Simulation summary

MoF₅(a) → MoF₄(a) + F(a) on Si-terminated Mo₃Si(110) predosed to a coverage of 17.7 Mo atoms/nm² (supercell area of 1.35 nm²) was studied in harmonic transition-state theory on rev-vdW-DF2 (remark: this method missed its lab check on clean surfaces' barriers; may be too fast, as any rise to the separated fragments isn't counted; further bonds break past the saddle), where its log₁₀ of the surface reaction probability per collision from the gas phase at 300 °C equals 0.0.
Within harmonic transition-state theory on r2SCAN+rVV10//rev-vdW-DF2, the splitting of surface-bound HCOOH into surface-bound CHOH and O on the iridium (111) surface already carrying 1.9 ethylcyclopentadienyl ligands per square nanometer (supercell area of 1.61 nm²) (remark: the same calculation in rev-vdW-DF2 missed its lab check on clean surfaces' barriers; any barrier to entering the layer is left out) is found to have a log10 of the reactive uptake coefficient at 300 °C, excluding site blocking by the layer of -4.6.
the reaction Ru(CH2CHCHCH2)(PhEt)* → Ru(cyclo[C(CH2CH2)CHCHCHCHCH])(CH2CHCHCH2)* + H* on Ru(10-15) precovered with 1.2 PhEt per nm² (1.69 nm² cell, PhEt: ethylbenzene) was studied in harmonic transition-state theory on optB88-vdW//rev-vdW-DF2 (remark: the same calculation in rev-vdW-DF2 missed its lab check on clean surfaces' barriers; the barrier may be too high, as the path starts above the reactants' lowest state; may be too fast, as any rise to the separated fragments isn't counted), where its log10 of the reactive uptake coefficient at 300 °C, excluding site blocking by the layer equals 0.0.
Within harmonic transition-state theory on r2SCAN+rVV10//rev-vdW-DF2, the reaction AlH3(N(CH3)3)* → AlH3* + N(CH3)3* on Al-terminated γ-TiAl(110) precovered with 8.8 Cl per nm² (supercell area of 1.37 nm²) (remark: the same calculation in rev-vdW-DF2 missed its lab check on clean surfaces' barriers; the layer has a lower arrangement that the search missed; the surface itself rearranges; counts from the reactant's rearranged layer; the search may have missed a lower arrangement of the layer; may include a further rebuilding of the surface; the layer is metastable; only an estimate, as no saddle converged; the slab's lower magnetic state isn't used; may be too fast, as any rise to the separated fragments isn't counted) is found to have a log10 of the reactive uptake coefficient at 300 °C, excluding site blocking by the layer of 0.0.
the reaction Ru(EtCp)2* → Ru(cyclo[C(CHCH3)CHCHCHCH])(EtCp)* + H* on Al-terminated RuAl(100) precovered with 13.6 H per nm² (supercell area of 1.61 nm²) was studied in harmonic transition-state theory on r2SCAN+rVV10//rev-vdW-DF2 (remark: the same calculation in rev-vdW-DF2 missed its lab check on clean surfaces' barriers; any barrier to entering the layer is left out; may be too fast, as any rise to the separated fragments isn't counted), where its log10 of the reactive uptake coefficient at 300 °C, excluding site blocking by the layer equals -3.2.
Rh(CH₂CHCH₂)(CO)₂* → Rh(CH₂CHCH)(CO)₂* + H* on Rh(211) precovered with 1.9 CH₂CHCH₂/nm² (supercell area of 1.07 nm²) was studied in harmonic transition-state theory on RPBE//rev-vdW-DF2 (remark: may be too fast, as any rise to the separated fragments isn't counted), where its log10 of the reactive uptake coefficient at 300 °C, excluding site blocking by the layer equals -1.1.
Within harmonic transition-state theory on rev-vdW-DF2, WCl₅(ads) → WCl₄(ads) + Cl(ads) on WSi₂(112) (tetragonal, Si termination, W precoverage 18.5 nm⁻²) (supercell area of 1.24 nm²) (remark: this method missed its lab check on clean surfaces' barriers; the layer is metastable; the saddle is mainly another motion than the bond's breaking; may be too fast, as any rise to the separated fragments isn't counted; further bonds break past the saddle) is found to have a log₁₀ of the surface reaction probability per collision from the gas phase at 300 °C of 0.0.
Within harmonic transition-state theory on optB88-vdW//rev-vdW-DF2, the reaction SiH2I2* → SiHI2* + H* on Si-terminated C54-TiSi2(111) precovered with 3.9 (Cp) per nm² (1.82 nm² cell) (remark: the same calculation in rev-vdW-DF2 missed its lab check on clean surfaces' barriers; the layer has a lower arrangement that the search missed; the layer rearranges into a higher form than its reference, and a lower one may exist; any barrier to entering the layer is left out; only an estimate, as no saddle converged) is found to have a log10 of the reactive uptake coefficient at 300 °C, excluding site blocking by the layer of -10.6.